Computed values

r2SCAN+rVV10 run on tetragonal Ti4TaRh3 in No. 123 finished: density of states within about 0.2 eV of the Fermi energy = 0.961 states/eV per atom
HSE06 run on orthorhombic BaCa3BiTe2Br in No. 71 finished: calculated bandgap energy = 1.2 eV
EAM (force field) run on Cu3Au-type ZrPt3, under biaxial strain of -0.75% in the (001) plane finished: E(ε) − E(0) = -0.024 meV/atom, average in-plane normal stress (+ tensile, − compressive) = 0.000 GPa
TASK run on tetragonal MgAl2Se4 in No. 111 (remark: doubtful) finished: hole effective mass m_h* harmonically averaged over directions = 0.945 m_0
LDA run on CoCuSn2 in I-4m2 finished: V/N = 16 Å³/atom
PET-OMAD-S (machine-learned potential) run on orthorhombic Pb3S2Se in No. 63 finished: ΔH_f = -0.5 eV atom⁻¹
r2SCAN-L run on orthorhombic Sc3Ru2Au in No. 65 (remark: doubtful: it includes the strain energy of another functional's geometry) finished: ΔH_f = -0.7 eV atom⁻¹
LDA run on orthorhombic KAlH2 in No. 63 (remark: doubtful: it includes the strain energy of another functional's geometry) finished: ΔH_f = -0.3 eV atom⁻¹
PBEsol run on rhombohedral SrMgSe2 in No. 166 finished: bulk modulus B = 54 GPa
HSE06+D3 run on orthorhombic AtCl3 in No. 36, +5.4% [100]/[001] shear strain (remark: doubtful: it relaxed to a cell whose proportions differ from the given one's by over 8%) finished: calculated lowest direct bandgap = 2.524 eV, E(ε) − E(0) = 0.756 meV/atom, shear component of the stress tensor = 0.128 GPa
PBEsol run on orthorhombic Ba4BiCl5 in No. 71 (remark: doubtful) finished: static ε_r = 10
HSE06 run on KLi2VSe4 in I-42m finished: m_e* = 1.21 m_0
PBEsol+D3(BJ) run on hexagonal NaTlS2 in No. 187 finished: ΔH_f = -0.5 eV atom⁻¹
PBEsol run on tetragonal Hf2Ni2GaSb in No. 122 finished: V/N = 17 Å³/atom
r2SCAN run on monoclinic Sc3Se2Te2 in No. 12 finished: calculated bandgap energy = 0.0 eV
PET-MAD-S 1.6 (machine-learned potential) run on FrScTe2 in P63/mmc finished: frequency of the lowest Γ-point optical mode (negative values denote imaginary frequencies) = 27.22 cm-1
PET-OMAD-S (machine-learned potential) run on tetragonal NbIr in No. 123, -1.5% strain applied along the [100] axis (remark: without LO-TO splitting) finished: highest-frequency Γ mode without LO–TO splitting = 209 cm-1
EAM (force field) run on Ta2W4Ti in R-3m finished: bulk modulus B = 223 GPa
PET-OMAD-S (machine-learned potential) run on CuAl2Se4 in I-42m finished: V/N = 22 Å³/atom
MACE-MPA-0 (machine-learned potential) run on hexagonal RbBaSb in No. 194 finished: V/N = 41 Å³/atom
HSE06 run on K3RbLi2Bi2 in Pm finished: maximum zone-centre vibrational frequency of the computational cell = 420.4 cm-1, mixing enthalpy with respect to Cmcm Rb2LiBi and Cmcm K2LiBi = 2.380 meV/atom
LDA run on tetragonal MgCoGe in No. 129, under biaxial strain of +1.5% in the (001) plane finished: V/N = 15 Å³/atom
LDA run on tetragonal SrLiN in No. 107 finished: hole effective mass m_h* harmonically averaged over directions = 0.720 m_0
HSE06 run on orthorhombic Hg2ZnSeTe2 in No. 44, -3.6% strain applied along the [100] axis finished: calculated lowest direct bandgap = 0.188 eV, E(ε) − E(0) = 6.722 meV/atom, σ (uniaxial, tension positive) = -1.932 GPa